Hf [P63/mmc], Mo on Hf's site at the I2 stacking fault on (0001)
functional: r2SCAN
nearest-neighbour distance of Mo at the site closest to the fault plane: 3.076 Å
nearest-neighbor distance of Mo far from the fault: 2.879 Å
ΔV_rel at a site remote from the fault plane: -6.9 Å³